formula & symmetry & case & functional & remark & result \\
\hline
a-InGaZnO (In:Ga:Zn = 1:4:1) & - & O atom (neighbours Ga at 1.81 Å (which has 4 O), Zn at 2.03 Å (4 O), In at 2.12 Å (6 O)), defect-free, quenched sample 6, 1 eV broadening, energy scale calibrated to ZnO's measured peak & LAK with a full core hole on r²SCAN geometries & such values missed their lab check; a learned potential made the glass & photon energy at which the O K-edge absorption cross section first reaches 0.25 Mb 531.84 eV; O K-edge absorption centroid position in the 528–548 eV window 538.41 eV; energy of the 1st of 2 peaks in the oxygen K-edge X-ray absorption spectrum 533.4 eV; photon energy of O K-edge absorption peak 2 of 2 537.9 eV \\
rhombohedral BTO & No. 160 & Ag incorporated on the Ba sublattice, with the pure elements as reservoirs & r²SCAN with HSE06 band edges & not checked against measurements & defect formation enthalpy with the Fermi energy at midgap 7.00 eV; favored charge state for the Fermi level at the gap center -1 e \\